Calculated properties

r²SCAN predicts that the (201) surface of CsCdIBr2 in P4/mmm has a surface energy of 0.19 J/m2.

r²SCAN predicts that a (102) slab of IrTa in Pmma has a surface energy of 2.72 J/m2.

PBEsol gives the (21-31) surface of Ni6Si2B in P-62m (no spin) a surface energy of 2.44 J/m2.

r²SCAN+rVV10 gives the (011) surface of (B3P4H16)(BF4) in P1 a surface energy of 0.18 J/m2.